1. amorphous InGaZnO4 of low density (4.75 g/cm³), Zn atom (bonded to 4 O; 3.54 Å from the defect) at an O vacancy holding two H (charge 0; as two H on metals; the missing O was bonded to 2 In, 1 Ga and 1 Zn; nearest metals Zn at 2.0 Å, Ga at 2.4 Å, In at 2.5 Å, In at 2.5 Å and Ga at 3.3 Å): LAK on r2SCAN geometries (remark: such values missed their lab check; a learned potential made the glass) quadrupole coupling C_Q of ⁶⁷Zn 35.8 MHz
2. SiO2(101) surface (α-cristobalite) bearing 4.9 OH/nm² as single silanols, reaction O-Hf(C5H5)(NMe2)2* + H → O-Hf(C5H5)(NMe2)* + HNMe2 (ligand's removal by a hydrogen atom; following O-H* + HfCp(NMe2)3 → O-Hf(C5H5)(NMe2)2* + HNMe2; the grafted Hf is bonded to one O of the surface), 1.63 nm² cell: RPBE//r2SCAN+rVV10 (remark: not checked against measurements; the surface has already gained unpaired spins) activation barrier (from the adsorbed state) 0.16 eV